First-principles data

formula, system, functional, remark, "EB(Ta 4f7/2) (EF = 0, calibrated to one experimental line) [eV]", Ta 4f7/2 BE shift from the substrate signal [eV]
uncovered (110) face of tantalum, "surface Ta atom (bonded to 10 Ta, and to Cl of the adsorbate; 0.1 Å above the adsorbate-free surface's top heavy atom; one of 9 alike) beside the adsorbed product of the step TaCl5 → TaCl4* + Cl*, θ = 0.81 nm⁻²", PBEsol ΔSCF on r²SCAN+rVV10 geometries, "its lab check passed, but had no case like this; the product may have lower forms", 22.13, 0.56